{"formula": "bare TiN(100)", "case": "Al atom (in C4H10Al; bonded to 2 C, and to N and Ti of the surface) of the adsorbed product of the step AlEt3 → AlEt2* + Et*, coverage 0.86 per nm²", "xc": "r2SCAN ΔSCF on r2SCAN+rVV10 geometries", "remark": "its lab check passed, but had no case like this; its calibration, in a metal, may not carry over; the product may have lower forms", "Al 2p3/2 core-level binding energy (CLBE, Fermi-level reference, aligned to one measured peak) [eV]": 72.46}
{"formula": "hydroxylated hexagonal La2O3(0001) (10.0 OH/nm²)", "case": "Al atom (in CH3Al; bonded to C, and to 3 O of the surface) of the adsorbed product of the step O-H* + O-AlMe2* → (O)2AlMe* + CH4 (earlier: AlMe3 monomer binds at O-H and loses Me as CH4), surface coverage 0.83 nm⁻²", "xc": "PBEsol ΔSCF on r2SCAN+rVV10 geometries", "remark": "its lab check passed, but had no case like this; one of several forms of this termination; the surface is metastable, as it has a lower form; its calibration, in a metal, may not carry over; the product may have lower forms; a little less sure, as it converged slowly", "Al 2p3/2 core-level binding energy (CLBE, from the surface's pre-adsorption vacuum level, aligned to one measured peak) [eV]": 76.15}
{"formula": "amorphous Al2O3 with 7.2 OH groups/nm²", "case": "surface Al atom (bonded to 5 O, and to O of the adsorbate; 1.9 Å below the adsorbate-free surface's top heavy atom) beside intact adsorbed SiPh(OMe)3, surface coverage 0.45 nm⁻²", "xc": "HSE06 ΔSCF on r2SCAN+rVV10 geometries", "remark": "its lab check passed, but had no case like this; one small patch, and a learned potential made the glass; the surface is metastable, as it has a lower form; its calibration, in a metal, may not carry over", "Al 2p3/2 core-level binding energy (CLBE, from the surface's pre-adsorption vacuum level, aligned to one measured peak) [eV]": 79.95}
{"formula": "bare Al(111)", "case": "surface Al atom (bonded to 6 Al, and to W of the adsorbate; level with the adsorbate-free surface's top heavy atom) beside the adsorbed product of the step WCl4* → WCl3* + Cl* (earlier: WCl5 dissociates at its bond to Cl), coverage 0.91 per nm²", "xc": "RPBE ΔSCF on r2SCAN+rVV10 geometries", "remark": "its lab check passed, but had no case like this; the product may have lower forms", "Al 2p3/2 core-level binding energy (CLBE, Fermi-level reference, aligned to one measured peak) [eV]": 72.47, "Al 2p3/2 CLS relative to the substrate component [eV]": -0.17}
{"formula": "bare AlN(10-10)", "case": "surface Al atom (bonded to 3 N, and to N of the adsorbate; level with the adsorbate-free surface's top heavy atom) beside reacted SiMe3(NHSiMe3) (split into C5H16NSi2 (on Al and N) and CH3 (on Al)), coverage 0.59 per nm²", "xc": "r2SCAN ΔSCF on r2SCAN+rVV10 geometries", "remark": "its lab check passed, but had no case like this; its calibration, in a metal, may not carry over; other products may be lower", "Al 2p3/2 core-level binding energy (CLBE, from the surface's pre-adsorption vacuum level, aligned to one measured peak) [eV]": 77.83}
{"formula": "bare m-ZrO2(-111) surface", "case": "Al atom (bonded to 3 Cl, and to O of the surface) of intact adsorbed AlCl3, surface coverage 0.75 nm⁻²", "xc": "HSE06 ΔSCF on r2SCAN+rVV10 geometries", "remark": "its lab check passed, but had no case like this; its calibration, in a metal, may not carry over; at best metastable, as a reacted form is lower", "Al 2p3/2 core-level binding energy (CLBE, from the surface's pre-adsorption vacuum level, aligned to one measured peak) [eV]": 79.71}
{"formula": "β-Si3N4(10-10) with 4.5 NH2 and 4.5 NH per nm²", "case": "Al atom (bonded to 3 C, and to N of the surface) of intact adsorbed AlMe3, coverage 0.76 per nm²", "xc": "r2SCAN ΔSCF on r2SCAN+rVV10 geometries", "remark": "its lab check passed, but had no case like this; its calibration, in a metal, may not carry over", "Al 2p3/2 core-level binding energy (CLBE, from the surface's pre-adsorption vacuum level, aligned to one measured peak) [eV]": 76.53}
{"formula": "hydroxylated monoclinic HfO2(-111), with 2.3 terminal OH and 2.3 bridging OH per nm²", "case": "Al atom (in C2H6Al; bonded to 2 C, and to 2 O of the surface) of the adsorbed product of the step O-H* + AlMe3 → O-AlMe2* + CH4, coverage 0.76 per nm²", "xc": "r2SCAN ΔSCF on r2SCAN+rVV10 geometries", "remark": "its lab check passed, but had no case like this; its calibration, in a metal, may not carry over; the product may have lower forms", "Al 2p3/2 core-level binding energy (CLBE, from the surface's pre-adsorption vacuum level, aligned to one measured peak) [eV]": 78.08}
{"formula": "beta-Ga2O3 (010) (clean surface)", "case": "Al atom (in CH3AlCl; bonded to C and Cl, and to 2 O of the surface) of reacted AlMe2Cl (split into CH3AlCl (on Ga and O) and CH3 (on Ga)), surface coverage 0.73 nm⁻²", "xc": "HSE06 ΔSCF on r2SCAN+rVV10 geometries", "remark": "its lab check passed, but had no case like this; the surface is metastable, as it has a lower form; its calibration, in a metal, may not carry over; other products may be lower", "Al 2p3/2 core-level binding energy (CLBE, from the surface's pre-adsorption vacuum level, aligned to one measured peak) [eV]": 80.01}
{"formula": "zinc-blende ZnS(110) at one H2S per top Zn, of which 1/3 have split into SH and H", "case": "Al atom (in C2H6Al; bonded to 2 C, and to 2 S of the surface) of the adsorbed product of the step S-H* + AlMe3 → S-AlMe2* + CH4, surface coverage 0.82 nm⁻²", "xc": "PBEsol ΔSCF on r2SCAN+rVV10 geometries", "remark": "its lab check passed, but had no case like this; the surface is metastable, as it has a lower form; its calibration, in a metal, may not carry over; the product may have lower forms", "Al 2p3/2 core-level binding energy (CLBE, from the surface's pre-adsorption vacuum level, aligned to one measured peak) [eV]": 77.80}
{"formula": "(101) facet of SiO2 in the α-cristobalite phase capped with 4.9 Cl per nm²", "case": "Al atom (in C2H6Al; bonded to 2 C, and to Cl of the surface) of reacted AlMe3 (split into C2H6AlCl (with Cl from the slab, with no bond to the surface) and CH3 (on Si)), surface coverage 0.61 nm⁻²", "xc": "PBEsol ΔSCF on r2SCAN+rVV10 geometries", "remark": "its lab check passed, but had no case like this; its calibration, in a metal, may not carry over; other products may be lower", "Al 2p3/2 core-level binding energy (CLBE, from the surface's pre-adsorption vacuum level, aligned to one measured peak) [eV]": 79.21}